Relaxed structures from a DFT study of these cases:
- an O vacancy with added F near the interface of nitrided SiO2 on the polar faces of 4H-SiC
- an O vacancy near the interface of nitrided SiO2 on the polar faces of 4H-SiC

They can include metastable forms and reference structures, such as a clean host or a free molecule. Learned potentials proposed many of the starting structures, and made any amorphous part.

A periodic cell (C83FH3N13O61Si122, charge +1), relaxed in HSE06:
283
Lattice="11.0972 0 0 -0.4268 11.089 0 -0.4669 -0.38 26.8402" pbc="T T T"
C 7.988 0.694 0.553
C 2.029 2.055 0.723
C 3.287 7.285 0.702
C 0.203 7.938 0.685
C 10.129 2.934 0.813
N 5.005 1.371 0.939
C 1.216 5.052 0.875
C 6.321 6.533 0.94
N 8.375 8.779 0.9
N 5.403 9.561 0.885
N 10.544 10.966 0.912
N 7.093 3.606 0.981
N 4.195 4.28 0.986
N 9.247 5.819 1.016
N 2.448 10.243 0.956
Si 9.73 1.128 1.326
Si 4.983 7.893 1.332
Si 1.985 8.549 1.347
Si 10.054 9.288 1.312
Si 7.106 10.008 1.278
Si 1.575 0.32 1.377
Si 6.681 1.887 1.365
Si 3.754 2.576 1.382
Si 0.765 3.325 1.441
Si 2.941 5.51 1.447
Si 8.097 7.09 1.433
Si 4.13 10.761 1.384
Si 8.781 4.125 1.454
Si 5.829 4.725 1.476
Si -0.152 6.243 1.481
C 9.683 1.128 3.222
C 6.711 1.851 3.249
C 4.992 7.767 3.221
C 1.99 8.49 3.236
C 10.125 9.232 3.216
C 7.129 10.024 3.194
C 1.577 0.373 3.259
C 3.712 2.586 3.268
C 0.746 3.327 3.301
C 8.831 4.082 3.31
C 5.855 4.825 3.319
C 2.881 5.559 3.305
C -0.121 6.281 3.325
C 7.973 7.05 3.289
C 4.141 10.728 3.261
Si 6.276 0.136 3.892
Si 3.284 0.865 3.906
Si 0.299 1.599 3.897
Si 8.408 2.345 3.902
Si 5.424 3.075 3.915
Si 2.451 3.822 3.926
Si 10.549 4.553 3.935
Si 7.56 5.319 3.94
Si 4.576 6.055 3.927
Si 1.589 6.781 3.922
Si 9.695 7.534 3.919
Si 6.7 8.299 3.88
Si 3.7 9.008 3.883
Si 0.72 9.734 3.885
Si 8.839 10.483 3.858
C 6.275 0.132 5.784
C 3.289 0.868 5.791
C 0.3 1.601 5.781
C 8.412 2.345 5.787
C 5.432 3.087 5.793
C 2.447 3.828 5.801
C 10.548 4.563 5.805
C 7.557 5.319 5.808
C 4.58 6.057 5.8
C 1.587 6.785 5.802
C 9.686 7.531 5.795
C 6.694 8.277 5.775
C 3.709 8.998 5.778
C 0.726 9.729 5.775
C 8.835 10.473 5.756
Si 1.58 0.364 6.403
Si 9.69 1.103 6.398
Si 6.708 1.853 6.423
Si 3.726 2.594 6.418
Si 0.735 3.328 6.414
Si 8.834 4.077 6.413
Si 5.851 4.817 6.43
Si 2.874 5.557 6.423
Si -0.129 6.297 6.416
Si 7.978 7.044 6.426
Si 4.993 7.779 6.426
Si 2.005 8.507 6.429
Si 10.117 9.253 6.416
Si 7.129 9.994 6.413
Si 4.141 10.725 6.419
C 1.584 0.358 8.276
C 9.689 1.098 8.271
C 6.706 1.857 8.304
C 3.733 2.598 8.288
C 0.736 3.331 8.288
C 8.827 4.084 8.277
C 5.848 4.816 8.309
C 2.878 5.557 8.293
C -0.134 6.304 8.285
C 7.981 7.04 8.31
C 4.992 7.772 8.308
C 2.005 8.506 8.319
C 10.119 9.255 8.303
C 7.127 9.989 8.299
C 4.139 10.721 8.308
Si -0.116 -0.111 8.934
Si 7.987 0.624 8.934
Si 4.997 1.361 8.939
Si 2.035 2.072 8.886
Si 10.092 2.832 8.864
Si 7.131 3.587 8.936
Si 4.144 4.321 8.949
Si 1.163 5.091 8.889
Si 9.268 5.799 8.933
Si 6.272 6.541 8.945
Si 8.412 8.768 8.94
Si 5.42 9.49 8.947
Si 3.287 7.274 8.957
Si 0.291 8.016 8.952
Si 2.429 10.23 8.954
C 2.046 2.061 10.741
C 10.085 2.83 10.708
C 1.166 5.104 10.745
C -0.109 -0.102 10.834
C 7.988 0.629 10.825
C 4.992 1.361 10.828
C 7.139 3.593 10.825
C 9.272 5.796 10.829
C 6.275 6.54 10.835
C 8.415 8.775 10.827
C 5.414 9.479 10.841
C 4.147 4.324 10.851
C 3.28 7.265 10.858
C 0.279 8.012 10.854
C 2.423 10.224 10.859
Si 0.732 3.329 11.138
Si 9.709 1.139 11.432
Si 6.7 1.868 11.436
Si 8.867 4.059 11.434
Si 7.991 7.043 11.432
Si 7.119 9.995 11.45
Si 1.59 0.39 11.5
Si 3.704 2.595 11.458
Si 5.866 4.817 11.476
Si 2.845 5.535 11.487
Si -0.12 6.271 11.486
Si 4.986 7.746 11.49
Si 1.984 8.49 11.482
Si 10.118 9.276 11.472
Si 4.14 10.721 11.457
C 0.734 3.324 12.86
C 9.727 1.166 13.327
C 6.684 1.88 13.301
C 8.904 4.045 13.348
C 8 7.054 13.293
C 7.109 10.005 13.332
C 4.137 10.707 13.343
C 3.688 2.608 13.362
C 5.907 4.827 13.386
C 2.825 5.496 13.42
C -0.128 6.247 13.435
C 4.969 7.716 13.407
C 1.967 8.48 13.364
C 10.112 9.308 13.378
C 1.591 0.412 13.483
Si 6.255 0.157 13.936
Si 0.359 1.836 13.884
Si 8.407 2.353 13.916
Si 2.21 3.73 13.876
Si -0.372 4.376 13.888
Si 7.667 5.327 13.915
Si 9.679 7.578 13.949
Si 3.684 8.978 13.92
Si 8.802 10.55 13.937
Si 3.334 0.884 13.995
Si 5.422 3.123 13.981
Si 4.552 5.956 14.048
Si 6.7 8.259 13.961
Si 1.567 6.728 14.073
Si 0.718 9.739 14.06
C 0.735 3.294 15.172
H 6.714 8.256 15.441
O 7.964 5.45 15.527
O 3.486 8.938 15.541
O 3.64 0.966 15.617
O 8.389 2.186 15.554
O 8.549 10.735 15.57
N 6.301 0.408 15.677
N 5.374 3.099 15.742
O 4.551 5.668 15.687
N 9.51 7.772 15.662
N 1.636 6.794 15.85
N 0.737 9.423 15.804
Si 7.921 0.752 16.178
Si 5.056 1.461 16.276
H 0.719 3.265 16.26
Si 2.131 8.437 16.275
Si 8.998 6.314 16.419
Si 5.015 4.489 16.722
O 10.369 5.44 16.687
Si -0.614 8.77 16.688
Si 0.618 6.254 17.161
O 6.126 5.168 17.702
O 8.234 6.755 17.744
O 0.036 7.677 17.712
O 7.914 0.864 17.759
O 3.928 3.925 17.83
O 2.585 8.437 17.804
O 9.785 9.688 17.822
O 4.901 1.507 17.892
Si 6.885 6.337 18.509
O 1.171 5.654 18.589
Si 3.997 2.576 18.734
O 5.975 7.664 18.694
O 0.283 0.652 18.829
O 2.516 1.984 18.959
Si 10.017 10.469 19.209
Si 7.627 0.37 19.255
Si 2.471 8.854 19.34
O 6.035 10.328 19.312
O 2.075 10.418 19.384
Si 1.724 0.738 19.564
Si 5.538 8.829 19.726
O 9.004 -0.259 19.771
O 7.447 5.796 19.922
Si 0.693 6.374 19.998
O 3.95 8.765 19.971
O 7.414 1.71 20.133
O 10.156 6.192 20.093
O 1.437 7.832 20.076
O 4.627 2.773 20.204
O -0.378 9.817 20.56
Si 8.821 5.497 20.715
O 8.927 3.872 20.851
O 6.209 8.453 21.144
O 1.421 0.869 21.166
Si 7.92 2.689 21.324
O 1.19 5.667 21.382
Si 5.134 2.582 21.714
Si 0.211 10.683 21.819
O 6.545 3.36 21.889
O 5.442 1.051 22.16
O 8.608 6.119 22.192
O 7.624 10.405 22.162
O 8.645 1.827 22.494
Si 6.616 9.204 22.491
O 3.991 3.093 22.73
O 10.536 0.054 22.776
O 1.263 9.918 22.795
Si 8.981 0.326 22.997
Si 1.288 5.768 22.979
O 5.342 9.803 23.276
Si 7.776 6.606 23.449
O 7.339 8.137 23.43
Si 5.294 0.227 23.541
O 1.838 4.356 23.512
O 2.354 6.889 23.458
O 6.435 5.684 23.632
O -0.085 6.107 23.751
O 3.735 0.208 23.883
Si 3.168 3.615 23.994
Si 2.036 10.36 24.149
O 8.625 0.014 24.566
O 4.209 4.644 24.74
Si 5.24 5.841 24.651
O 4.59 7.298 24.664
O 6.144 0.865 24.786
O 8.632 6.502 24.796
Si 2.976 7.523 24.789
O 2.567 9.051 24.92
O 1.516 0.128 25.131
O 2.642 2.528 25.061
Si 10.13 6.035 25.103
O -0.05 2.158 25.225
O 8.273 2.362 25.366
Si 7.607 0.858 25.512
O 9.98 4.462 25.486
Si 1.424 1.644 25.688
Si 9.737 2.901 25.836
F 6.056 5.84 26.123
O 2.575 6.708 26.136
O -0.302 7.134 26.133
H 0.791 4.675 26.627

A periodic cell (C83FH3N13O61Si122, net moment 1 μB), relaxed in HSE06:
283
Lattice="11.0972 0 0 -0.4268 11.089 0 -0.4669 -0.38 26.8402" pbc="T T T"
C 7.999 0.706 0.563
C 2.039 2.056 0.734
C 3.319 7.296 0.73
C 0.239 7.945 0.704
C 10.142 2.941 0.821
N 5.019 1.382 0.948
C 1.23 5.059 0.888
C 6.331 6.571 0.933
N 8.393 8.799 0.903
N 5.419 9.57 0.902
N 10.56 10.974 0.922
N 7.111 3.618 0.977
N 4.203 4.289 0.98
N 9.266 5.83 1.021
N 2.466 10.252 0.97
Si 9.742 1.136 1.33
Si 5.037 7.869 1.345
Si 10.066 9.291 1.311
Si 7.118 10.014 1.278
Si 1.591 0.324 1.388
Si 6.695 1.911 1.367
Si 3.772 2.594 1.379
Si 0.778 3.332 1.446
Si 8.79 4.142 1.449
Si 5.855 4.797 1.404
Si 2.961 5.52 1.447
Si 8.062 7.089 1.391
Si 2.014 8.553 1.361
Si 4.153 10.764 1.392
Si -0.143 6.252 1.491
C 9.695 1.137 3.229
C 10.14 9.242 3.222
C 7.142 10.036 3.202
C 1.59 0.382 3.271
C 6.723 1.865 3.254
C 3.723 2.599 3.272
C 0.757 3.337 3.309
C 8.843 4.094 3.312
C 5.866 4.84 3.294
C 2.894 5.569 3.312
C -0.107 6.291 3.337
C 7.994 7.066 3.284
C 4.994 7.795 3.25
C 2.006 8.503 3.253
C 4.153 10.743 3.274
Si 6.289 0.148 3.892
Si 3.299 0.879 3.907
Si 0.311 1.609 3.9
Si 8.418 2.359 3.9
Si 5.438 3.102 3.901
Si 2.465 3.835 3.926
Si 10.558 4.565 3.935
Si 7.565 5.338 3.923
Si 4.596 6.071 3.918
Si 1.604 6.792 3.924
Si 9.701 7.543 3.916
Si 6.712 8.304 3.877
Si 3.715 9.02 3.896
Si 0.733 9.742 3.89
Si 8.851 10.49 3.858
C 6.286 0.143 5.791
C 3.299 0.88 5.798
C 0.309 1.611 5.788
C 8.422 2.356 5.79
C 5.442 3.101 5.791
C 2.457 3.839 5.807
C 10.558 4.573 5.811
C 7.565 5.33 5.805
C 4.59 6.067 5.803
C 1.598 6.795 5.81
C 9.697 7.542 5.801
C 6.706 8.288 5.782
C 3.717 9.013 5.795
C 0.736 9.74 5.784
C 8.846 10.484 5.762
Si 1.59 0.375 6.404
Si 9.699 1.114 6.398
Si 6.716 1.866 6.419
Si 3.738 2.607 6.415
Si 0.745 3.339 6.414
Si 8.841 4.09 6.409
Si 5.862 4.829 6.425
Si 2.886 5.567 6.421
Si -0.119 6.308 6.415
Si 7.988 7.054 6.423
Si 5.004 7.789 6.424
Si 2.015 8.518 6.433
Si 10.126 9.262 6.417
Si 7.139 10.004 6.412
Si 4.15 10.737 6.422
C 1.591 0.368 8.283
C 9.697 1.108 8.275
C 6.713 1.867 8.308
C 3.742 2.608 8.292
C 0.744 3.341 8.294
C 8.834 4.094 8.28
C 5.856 4.825 8.312
C 2.886 5.567 8.298
C -0.126 6.313 8.291
C 7.989 7.048 8.315
C 5 7.781 8.314
C 2.012 8.515 8.328
C 10.126 9.264 8.309
C 7.134 9.999 8.304
C 4.147 10.732 8.316
Si -0.11 -0.102 8.936
Si 7.993 0.634 8.934
Si 5.005 1.371 8.94
Si 2.043 2.082 8.887
Si 10.099 2.842 8.865
Si 7.138 3.597 8.936
Si 4.152 4.331 8.949
Si 1.171 5.101 8.891
Si 9.275 5.808 8.934
Si 6.279 6.55 8.945
Si 8.419 8.776 8.94
Si 5.427 9.499 8.948
Si 3.295 7.283 8.96
Si 0.298 8.025 8.955
Si 2.436 10.239 8.957
C 2.051 2.07 10.746
C 10.09 2.839 10.713
C -0.104 -0.094 10.839
C 7.993 0.637 10.829
C 4.998 1.369 10.833
C 7.144 3.601 10.829
C 1.171 5.112 10.751
C 9.277 5.804 10.834
C 6.28 6.548 10.84
C 8.42 8.782 10.832
C 5.419 9.486 10.846
C 4.152 4.332 10.856
C 3.285 7.273 10.864
C 0.283 8.02 10.861
C 2.428 10.232 10.866
Si 0.737 3.338 11.14
Si 9.714 1.147 11.434
Si 6.705 1.877 11.437
Si 8.871 4.067 11.437
Si 7.995 7.051 11.434
Si 1.594 0.398 11.501
Si 3.71 2.604 11.459
Si 5.87 4.825 11.477
Si 2.85 5.543 11.491
Si -0.117 6.279 11.489
Si 4.991 7.754 11.494
Si 1.988 8.498 11.486
Si 10.122 9.283 11.476
Si 7.125 10.003 11.45
Si 4.145 10.728 11.459
C 0.737 3.331 12.864
C 9.731 1.173 13.332
C 6.688 1.887 13.304
C 8.002 7.061 13.298
C 7.114 10.011 13.334
C 4.14 10.711 13.346
C 3.691 2.615 13.365
C 8.906 4.052 13.356
C 5.909 4.833 13.39
C 2.828 5.503 13.428
C -0.127 6.253 13.441
C 4.971 7.722 13.415
C 1.968 8.485 13.371
C 10.114 9.314 13.384
C 1.593 0.418 13.487
Si 6.259 0.162 13.935
Si 0.362 1.842 13.887
Si 8.41 2.359 13.922
Si 2.213 3.736 13.88
Si -0.37 4.383 13.894
Si 7.667 5.335 13.92
Si 3.684 8.983 13.927
Si 8.806 10.557 13.941
Si 3.337 0.89 13.993
Si 5.425 3.129 13.985
Si 9.678 7.585 13.958
Si 6.702 8.267 13.965
Si 4.556 5.96 14.056
Si 1.567 6.732 14.08
Si 0.719 9.744 14.066
C 0.738 3.3 15.177
H 6.717 8.266 15.444
O 7.949 5.462 15.534
O 3.481 8.938 15.549
O 3.642 0.969 15.613
O 8.391 2.189 15.56
O 8.554 10.741 15.575
N 6.305 0.41 15.676
N 5.381 3.102 15.745
O 4.56 5.669 15.696
N 9.497 7.783 15.672
N 0.734 9.425 15.812
N 1.625 6.793 15.858
Si 7.923 0.754 16.184
Si 5.059 1.461 16.272
H 0.723 3.271 16.264
Si 2.126 8.433 16.283
Si 8.981 6.325 16.432
Si 5.02 4.488 16.735
O 10.352 5.447 16.686
Si -0.622 8.78 16.698
Si 0.6 6.257 17.172
O 6.122 5.164 17.728
O 0.021 7.682 17.718
O 7.911 0.862 17.764
O 3.923 3.912 17.826
O 8.22 6.754 17.762
O 2.58 8.413 17.81
O 9.788 9.7 17.836
O 4.894 1.493 17.882
Si 6.875 6.338 18.543
O 1.13 5.652 18.604
Si 3.984 2.557 18.724
O 5.954 7.661 18.703
O 0.248 0.671 18.861
O 2.498 1.97 18.933
Si 9.998 10.472 19.235
Si 7.605 0.366 19.259
Si 2.448 8.845 19.343
O 6.009 10.328 19.297
O 2.036 10.407 19.349
Si 1.707 0.734 19.564
Si 5.516 8.832 19.735
O 8.973 -0.28 19.781
O 7.437 5.818 19.961
Si 0.662 6.37 20.023
O 3.926 8.778 19.976
O 7.393 1.705 20.134
O 10.124 6.185 20.149
O 1.406 7.832 20.076
O 4.623 2.72 20.185
O -0.391 9.829 20.585
Si 8.789 5.493 20.79
O 8.874 3.862 20.891
O 6.199 8.468 21.141
O 1.445 0.858 21.171
Si 7.871 2.67 21.352
O 1.184 5.663 21.386
Si 5.088 2.513 21.708
Si 0.22 10.688 21.843
O 6.483 3.323 21.911
O 5.455 0.99 22.145
O 7.679 10.318 22.205
F 4.628 5.795 22.314
O 8.574 6.072 22.279
O 8.593 1.782 22.501
Si 6.616 9.158 22.519
O 3.875 2.924 22.675
O 10.549 0.09 22.789
O 1.265 9.913 22.814
Si 8.982 0.298 23.021
Si 1.27 5.725 22.988
O 5.357 9.786 23.302
O 7.25 8.043 23.449
O 1.769 4.274 23.461
O 2.302 6.843 23.512
Si 5.303 0.206 23.553
Si 7.784 6.55 23.586
O -0.104 6.073 23.747
O 3.745 0.19 23.897
Si 3.113 3.545 23.942
Si 5.006 5.777 23.852
O 6.578 5.542 23.954
Si 2.056 10.33 24.173
O 4.608 7.197 24.523
O 8.634 0.001 24.59
O 4.175 4.597 24.576
O 6.158 0.862 24.783
Si 3.031 7.48 24.794
O 8.717 6.618 24.878
O 2.616 9.018 24.912
O 2.62 2.496 25.059
Si 10.176 6.041 25.137
O 1.527 0.09 25.157
O -0.055 2.13 25.236
O 8.286 2.357 25.367
Si 7.614 0.86 25.526
O 9.985 4.46 25.489
Si 1.418 1.614 25.702
Si 9.745 2.9 25.845
O 2.652 6.709 26.164
O -0.204 7.115 26.157
H 0.806 4.679 26.639

A periodic cell (C83FH3N13O61Si122, charge -1), relaxed in HSE06:
283
Lattice="11.0972 0 0 -0.4268 11.089 0 -0.4669 -0.38 26.8402" pbc="T T T"
C 7.997 0.71 0.567
C 2.041 2.057 0.738
C 3.325 7.294 0.736
C 0.236 7.945 0.713
C 10.141 2.938 0.826
C 6.328 6.566 0.808
C 1.222 5.062 0.894
N 8.384 8.803 0.907
N 5.421 9.566 0.905
N 10.558 10.97 0.926
N 5.021 1.385 0.952
N 7.114 3.624 0.981
N 4.201 4.296 0.982
N 9.258 5.825 1.024
N 2.467 10.25 0.972
Si 9.741 1.134 1.33
Si 5.095 7.804 1.313
Si 10.048 9.281 1.312
Si 7.112 10.006 1.273
Si 1.592 0.319 1.389
Si 6.694 1.93 1.369
Si 3.782 2.609 1.38
Si 0.776 3.334 1.447
Si 8.78 4.148 1.445
Si 5.875 4.881 1.361
Si 2.965 5.52 1.441
Si 7.976 7.061 1.357
Si 2.022 8.546 1.361
Si 4.165 10.753 1.392
Si -0.163 6.251 1.494
C 9.694 1.138 3.233
C 4.988 7.802 3.25
C 10.139 9.243 3.228
C 7.14 10.037 3.206
C 1.59 0.383 3.275
C 6.721 1.866 3.26
C 3.723 2.601 3.276
C 0.756 3.338 3.313
C 8.841 4.095 3.315
C 5.863 4.834 3.289
C 2.894 5.571 3.313
C -0.109 6.293 3.343
C 8.002 7.069 3.283
C 2.005 8.504 3.256
C 4.151 10.744 3.278
Si 6.288 0.148 3.888
Si 3.301 0.88 3.903
Si 0.309 1.609 3.896
Si 8.416 2.363 3.896
Si 5.441 3.114 3.893
Si 2.467 3.839 3.921
Si 10.554 4.567 3.931
Si 7.556 5.347 3.909
Si 4.605 6.075 3.905
Si 1.604 6.792 3.919
Si 9.69 7.542 3.911
Si 6.708 8.295 3.864
Si 3.722 9.014 3.89
Si 0.731 9.74 3.886
Si 8.847 10.488 3.854
C 6.284 0.144 5.794
C 3.298 0.882 5.8
C 0.308 1.613 5.79
C 8.42 2.357 5.793
C 5.441 3.1 5.794
C 2.456 3.841 5.808
C 10.557 4.574 5.814
C 7.564 5.332 5.805
C 4.589 6.068 5.803
C 1.597 6.797 5.812
C 9.699 7.544 5.805
C 6.706 8.289 5.783
C 3.714 9.016 5.799
C 0.735 9.742 5.786
C 8.845 10.485 5.765
Si 1.59 0.376 6.399
Si 9.696 1.115 6.393
Si 6.713 1.867 6.413
Si 3.738 2.608 6.41
Si 0.744 3.342 6.409
Si 8.838 4.093 6.401
Si 5.861 4.831 6.415
Si 2.888 5.57 6.414
Si -0.12 6.311 6.41
Si 7.987 7.055 6.414
Si 5.003 7.79 6.415
Si 2.015 8.52 6.428
Si 10.125 9.262 6.412
Si 7.136 10.003 6.405
Si 4.149 10.737 6.417
C 1.59 0.37 8.284
C 9.696 1.109 8.277
C 6.713 1.869 8.309
C 3.74 2.61 8.294
C 0.743 3.342 8.296
C 8.833 4.095 8.28
C 5.855 4.827 8.312
C 2.885 5.568 8.299
C -0.127 6.314 8.292
C 7.988 7.05 8.315
C 4.999 7.783 8.314
C 2.01 8.516 8.33
C 10.125 9.266 8.311
C 7.133 10.001 8.306
C 4.146 10.735 8.318
Si -0.111 -0.1 8.931
Si 7.992 0.635 8.929
Si 5.004 1.373 8.936
Si 2.042 2.084 8.883
Si 10.097 2.844 8.861
Si 7.137 3.599 8.931
Si 4.151 4.334 8.944
Si 1.171 5.103 8.887
Si 9.273 5.81 8.928
Si 6.278 6.552 8.939
Si 8.418 8.777 8.935
Si 5.426 9.5 8.942
Si 3.295 7.285 8.954
Si 0.297 8.027 8.95
Si 2.436 10.241 8.952
C 2.05 2.072 10.746
C 10.088 2.841 10.713
C -0.105 -0.092 10.839
C 7.992 0.639 10.829
C 4.997 1.371 10.834
C 7.142 3.603 10.829
C 1.17 5.114 10.751
C 9.276 5.806 10.834
C 6.279 6.55 10.839
C 8.418 8.784 10.832
C 5.418 9.488 10.846
C 4.151 4.334 10.856
C 3.284 7.275 10.864
C 0.282 8.022 10.862
C 2.426 10.233 10.866
Si 0.736 3.34 11.136
Si 9.712 1.149 11.43
Si 6.704 1.879 11.433
Si 8.869 4.069 11.432
Si 7.994 7.053 11.43
Si 7.123 10.005 11.446
Si 1.593 0.4 11.497
Si 3.709 2.606 11.455
Si 5.869 4.827 11.473
Si 2.849 5.546 11.486
Si -0.118 6.281 11.485
Si 4.99 7.756 11.489
Si 1.987 8.499 11.483
Si 10.121 9.285 11.471
Si 4.144 10.73 11.455
C 0.736 3.333 12.862
C 9.729 1.176 13.331
C 6.686 1.889 13.304
C 8.001 7.063 13.297
C 7.112 10.014 13.334
C 4.138 10.714 13.346
C 3.69 2.617 13.365
C 8.905 4.054 13.355
C 5.908 4.835 13.39
C 2.827 5.505 13.428
C -0.129 6.256 13.441
C 4.97 7.724 13.415
C 1.967 8.487 13.371
C 10.113 9.317 13.384
C 1.592 0.421 13.487
Si 6.258 0.165 13.932
Si 0.36 1.845 13.884
Si 8.409 2.361 13.919
Si 2.212 3.739 13.877
Si -0.371 4.385 13.89
Si 7.666 5.337 13.917
Si 3.683 8.985 13.925
Si 8.804 10.559 13.938
Si 3.335 0.892 13.991
Si 5.424 3.131 13.982
Si 9.677 7.587 13.955
Si 6.701 8.269 13.962
Si 4.555 5.963 14.053
Si 1.565 6.734 14.079
Si 0.718 9.746 14.063
C 0.736 3.303 15.175
H 6.716 8.268 15.442
O 7.95 5.464 15.533
O 3.479 8.941 15.548
O 3.64 0.973 15.613
O 8.389 2.192 15.559
O 8.551 10.743 15.574
N 6.302 0.413 15.675
N 5.38 3.105 15.745
O 4.558 5.672 15.696
N 9.497 7.785 15.67
N 0.732 9.429 15.811
N 1.623 6.795 15.86
Si 7.92 0.757 16.182
Si 5.057 1.465 16.27
H 0.721 3.274 16.263
Si 2.124 8.436 16.281
Si 8.979 6.329 16.43
Si 5.018 4.491 16.733
O 10.35 5.452 16.691
Si -0.623 8.783 16.695
Si 0.599 6.262 17.175
O 6.119 5.169 17.726
O 0.019 7.687 17.718
O 7.908 0.865 17.762
O 3.923 3.915 17.826
O 8.215 6.761 17.757
O 2.576 8.421 17.809
O 9.787 9.704 17.834
O 4.892 1.497 17.881
Si 6.873 6.343 18.543
O 1.13 5.658 18.607
Si 3.984 2.56 18.726
O 5.953 7.667 18.702
O 0.249 0.674 18.852
O 2.496 1.974 18.93
Si 9.999 10.477 19.233
Si 7.604 0.373 19.26
Si 2.446 8.85 19.344
O 6.009 10.333 19.296
O 2.037 10.414 19.351
Si 1.705 0.739 19.565
Si 5.518 8.837 19.738
O 8.973 -0.274 19.775
O 7.436 5.821 19.957
Si 0.659 6.374 20.029
O 3.926 8.783 19.972
O 7.397 1.715 20.128
O 10.12 6.191 20.14
O 1.404 7.838 20.074
O 4.62 2.722 20.187
O -0.389 9.837 20.581
Si 8.786 5.503 20.795
O 8.871 3.872 20.892
O 6.201 8.472 21.141
O 1.435 0.868 21.167
Si 7.869 2.678 21.355
O 1.174 5.671 21.392
Si 5.083 2.521 21.715
Si 0.215 10.696 21.846
O 6.48 3.331 21.904
O 5.458 0.999 22.145
O 7.671 10.328 22.196
F 4.611 5.77 22.318
O 8.576 6.095 22.273
O 8.591 1.788 22.497
Si 6.614 9.164 22.522
O 3.869 2.927 22.676
O 10.538 0.094 22.783
O 1.263 9.924 22.81
Si 8.972 0.303 23.026
Si 1.262 5.732 23.001
O 5.351 9.793 23.291
O 7.258 8.056 23.448
O 1.769 4.279 23.456
O 2.283 6.858 23.515
Si 5.302 0.214 23.556
Si 7.782 6.558 23.591
O -0.116 6.067 23.752
O 3.741 0.199 23.884
Si 3.11 3.552 23.95
O 6.577 5.544 23.919
Si 5.005 5.781 23.86
Si 2.055 10.337 24.175
O 4.599 7.217 24.478
O 8.622 -0.003 24.587
O 4.172 4.6 24.579
O 6.158 0.866 24.781
Si 3.032 7.485 24.798
O 8.717 6.622 24.876
O 2.619 9.027 24.903
O 2.615 2.496 25.054
O 1.524 0.098 25.151
O -0.056 2.132 25.237
Si 10.17 6.039 25.151
O 8.291 2.351 25.36
Si 7.612 0.86 25.54
O 9.979 4.456 25.483
Si 1.416 1.618 25.712
Si 9.743 2.898 25.855
O 2.653 6.717 26.161
O -0.208 7.114 26.16
H 0.799 4.681 26.645
